DFT results

| Compound | Case | Theory | Remark | Reactive adsorption energy from the gas (negative if exothermic) [eV] |
|---|---|---|---|---|
| AlHMe2 adsorbed on Ir(111), with a quarter layer of O in fcc hollows (2×2) | coverage 0.98 per nm², reacted: split into AlCH3 (on Ir and O), H (on Ir) and CH3 (on O), 1 Al-H and 1 Al-C bonds opened | vdW-DF2 | not checked against measurements; counts from the monomer, though the vapour can be largely dimers | -3.11 |